Computed values

- bare Si(111), with adatoms and rest atoms (2×2), surface Si atom (bonded to 3 Si, and to Al of the adsorbate; 1.1 Å below the adsorbate-free surface's top heavy atom; one of 2 alike) beside reacted AlMe2Cl (split into CH3AlCl (on Si) and CH3 (on Si)), coverage 0.65 per nm²: r²SCAN on r²SCAN+rVV10 geometries (remark: the real surface's full reconstruction is left out; other products may be lower) Bader charge on Si in the ground state -0.38 e, Q_Bader of Si (final state, incl. core-hole charge) -1.51 e
- β-Si3N4, Ge_Si-Hf_Si pair, q = -2: r2SCAN Bader charge on a single Si atom at 4.1 Å from the defect centre 3.10 e, Bader charge on a single Si atom at 4.6 Å from the defect centre 3.10 e
- α-cristobalite SiO2(101) with 4.9 Q³ silanols/nm², Si atom (in C6H18SbSi2Zn; bonded to 3 C and Sb; one of 2 alike) of the adsorbed product of the step O-ZnCl* + Sb(SiMe3)3 → O-Zn(Sb(SiMe3)2)* + SiMe3Cl (earlier: ZnCl2 binds at O-H and loses Cl as HCl), areal coverage of 0.61 per square nanometer: r²SCAN on r²SCAN+rVV10 geometries (remark: the product may have lower forms) Bader charge on Si in the ground state 2.28 e, spread of the Si 2p3/2 initial-state shifts across like atoms (highest minus lowest) 0.18 eV